First-principles data

According to r2SCAN on r2SCAN+rVV10 geometries, a surface Ru atom (bonded to 9 Ru, and to Cl and Mo of the adsorbate; 0.1 Å above the adsorbate-free surface's top heavy atom; one of 2 alike) beside the adsorbed product of the step MoCl3* → MoCl2* + Cl* (earlier: MoCl5 dissociates at its bond to Cl, then the fragment gives Cl to the face) on pristine ruthenium (0001) substrate (coverage 0.99 per nm²) (remark: the product may have lower forms) has an initial-state Bader charge of Ru (no core hole) of 0.08 e, a Q_Bader of Ru (final state, incl. core-hole charge) of -0.20 e and a highest minus lowest initial-state Ru 3d5/2 core-level shift (CLS) among like atoms of 0.05 eV.

According to r2SCAN on r2SCAN+rVV10 geometries, a surface Ru atom (bonded to H, 6 Al and 4 Ru; level with the adsorbate-free surface's top heavy atom; one of 2 alike) beside intact adsorbed ZrCp(NMe2)3 on bare RuAl(110) surface (coverage 1.00 per nm²) has an initial-state Bader charge of Ru (no core hole) of -1.76 e and a Q_Bader of Ru (final state, incl. core-hole charge) of -1.59 e.